We ran GGA-PBEsol on tetragonal Nb4Mo in I4/m, No. 87 and found that its bulk modulus is 198 GPa.

We ran GGA-PBEsol on hexagonal Ir2B3 in P63/mmc, No. 194 and found that its bulk modulus is 310 GPa.